DFT results

* Mg2ZnO3 (#164), -1% uniaxial strain along [0001]: r²SCAN lowest q = 0 optical phonon frequency ν_opt (minus sign if imaginary) 146.6 cm^-1, ε∞ (isotropic average) 3.450, static refractive index n(0) averaged over directions 1.857, optical anisotropy Δn (ne − no) -0.024
* AgSeVO5 (Pbcm), +1.5% biaxial strain in the (100) plane: PBEsol atomic volume 13 Å3/atom
* InSe, sheet, +1% biaxial strain in its plane: PET-OMat-S (machine-learned potential) (remark: without LO-TO splitting) ω_max(Γ) 212 cm^-1
* zinc blende SiGe: HSE06 calculated VBM–CBM gap 1.1 eV [experimental value: Si0.5Ge0.5 (alloy, amorphous): optical gap 1.45 eV (film, hydrogenated a-Si,Ge:H, about 50 at.% Ge, glow discharge, Tauc plot)]
* V4HCl (P-1): PBE density of electronic states g(E) within roughly 0.2 eV on either side of the Fermi level 0.725 states/eV per atom
* Ga2AlAs2Sb (I-4m2), -0.5% biaxial strain in the (001) plane: PBEsol calculated VBM–CBM gap 0.3 eV
* Al4PAs2Sb (I-42m): PBE VRH shear modulus G 39.19 GPa, Hill Young's modulus EH 97.79 GPa, elastic tensor component C11 101.2 GPa, elastic tensor component C12 46.02 GPa, elastic tensor component C13 46.53 GPa
* TaSiC2 (#156): PBEsol enthalpy of formation 0.1 eV atom⁻¹
* Li5VNi4O10 (#166): r²SCAN magnetic moment 0.3 μB/atom
* rhombohedral BaTiO3 (#160), -4.5% uniaxial strain along [0001]: GW (G₀W₀@PBEsol) calculated VBM–CBM gap 3.5 eV [experimental value: BaTiO3 (P4mm): band gap 3.1 eV (undoped, approximate)]
* Sn2SiGe3 (#44), -1% biaxial strain in the (001) plane: LDA atomic volume 25 Å3/atom
* HfVN2 (#187): r²SCAN density of electronic states g(E) within roughly 0.2 eV on either side of the Fermi level 0.441 states/eV per atom, average Fermi velocity 3.258 10⁵ m/s